Computed values

r²SCAN+DMFT at 600 K with a fixed double counting gives monoclinic MnNiSi$_2$ (P2$_1$/m) (double counting: fixed, bands: r2scan, kelvin: 600) (remark: with mostly assumed scattering) an electronic thermal conductivity at 600 K from DMFT of 11.1 W/m·K.